Calculations on the neutral sulfur vacancy (V$_\text{S}$) (site 1 of 7) in monoclinic ordered Hf$_{0.75}$Zr$_{0.25}$S$_{1.75}$Se$_{0.25}$ (#6) (24-atom cell) with MS1 (remark: doubtful: the moment doesn't fit the electron count, so bands are partly filled on this k-mesh) yield a net spin magnetisation per cell of 1.689 μ_B and a largest local magnetic moment (spin contribution) of 0.250 μ_B.
Calculations on a neutral Sb vacancy (8-fold site) in YbMnSb2 (P4/nmm) (32-atom cell) with DFT-r2SCAN (remark: doubtful: the moment doesn't fit the electron count, so bands are partly filled on this k-mesh) yield a net spin magnetisation per cell of 0.592 μ_B and a largest local magnetic moment (spin contribution) of 4.080 μ_B.
Calculations on an iron-for-ruthenium substitution (Fe$_\text{Ru}$) in cubic Al$_2$La$_5$Ru$_3$ (#199) (1 in 12) with DFT-r2SCAN (remark: doubtful: the moment doesn't fit the electron count, so bands are partly filled on this k-mesh) yield a net spin magnetisation per cell of 2.178 μ_B and a largest local magnetic moment (spin contribution) of 2.263 μ_B.
With r2SCAN+rVV10, we obtain for the neutral sodium vacancy (V$_\text{Na}$) in monoclinic BK$_2$NaP$_2$ (#12) (36-atom cell) (remark: doubtful) a net spin magnetisation per cell of 0.471 μ_B and a largest local magnetic moment (spin contribution) of 0.043 μ_B.
With r2SCAN+D3(BJ), we obtain for a ruthenium-for-indium substitution (Ru$_\text{In}$) in monoclinic Ge$_2$In$_2$O$_7$ (1 in 6) a net spin magnetisation per cell of 1 μ_B and a largest local magnetic moment (spin contribution) of 0.719 μ_B.
Calculations on Al substituting for Mn in BaSrMnO4 (I4mm) (1 in 4) with r2SCAN+rVV10 yield a net spin magnetisation per cell of 2 μ_B and a largest local magnetic moment (spin contribution) of 2.571 μ_B.
With DFT-r2SCAN, we obtain for a copper-for-calcium substitution (Cu$_\text{Ca}$) in cubic pyrochlore Ca$_2$Nb$_2$O$_7$ (1 in 8) a net spin magnetisation per cell of 1 μ_B and a largest local magnetic moment (spin contribution) of 0.658 μ_B.
Calculations on the neutral fluorine self-interstitial (F$_\text{i}$) in trigonal ordered K$_{1.5}$Na$_{0.5}$PO$_3$F (#164) (42-atom cell) with DFT (LDA) (remark: doubtful) yield a net spin magnetisation per cell of 0.002 μ_B and a largest local magnetic moment (spin contribution) of 0.001 μ_B.
With DFT-r2SCAN, we obtain for V substituting for Sn in SnGeSi2O8 (P2) (1 in 4) a net spin magnetisation per cell of 1 μ_B and a largest local magnetic moment (spin contribution) of 0.875 μ_B.
With r2SCAN+D4, we obtain for the neutral arsenic vacancy (V$_\text{As}$) in orthorhombic ordered AlP$_{0.75}$As$_{0.25}$ (#25) (32-atom cell) a net spin magnetisation per cell of 1 μ_B and a largest local magnetic moment (spin contribution) of 0.077 μ_B.
With DFT-r2SCAN, we obtain for a mercury-for-gallium substitution (Hg$_\text{Ga}$) in tetragonal Ga$_2$S$_2$Se (#109) (1 in 12) (remark: doubtful: the moment doesn't fit the electron count, so bands are partly filled on this k-mesh) a net spin magnetisation per cell of 0.869 μ_B and a largest local magnetic moment (spin contribution) of 0.227 μ_B.
Calculations on the neutral lutetium self-interstitial (Lu$_\text{i}$) in rhombohedral La$_3$LuO$_6$ (#148) (40-atom cell) with DFT-PBEsol yield a net spin magnetisation per cell of 1 μ_B and a largest local magnetic moment (spin contribution) of 0.028 μ_B.
Calculations on a nitrogen-for-oxygen substitution (N$_\text{O}$) (site 1 of 4) in orthorhombic O$_3$SnSr (#20) (1 in 24) with DFT-PBEsol yield a net spin magnetisation per cell of 1 μ_B and a largest local magnetic moment (spin contribution) of 0.583 μ_B.
Calculations on an arsenic-for-selenium substitution (As$_\text{Se}$) in tetragonal AuGaSe$_2$ (#84) (1 in 16) with MS0 yield a net spin magnetisation per cell of 1 μ_B and a largest local magnetic moment (spin contribution) of 0.286 μ_B.
With DFT-HSE06, we obtain for a lead-for-manganese substitution (Pb$_\text{Mn}$) in NaCl-type MnN (1 in 16) (remark: not the ground state; doubtful) a net spin magnetisation per cell of 61 μ_B.
Calculations on a lutetium-for-platinum substitution (Lu$_\text{Pt}$) in LT-GePtTi (25% Lu) with HLE16 (remark: doubtful: the cell's symmetry or starting geometry may have kept it from a lower structure) yield a net spin magnetisation per cell of 1 μ_B and a largest local magnetic moment (spin contribution) of 0.203 μ_B.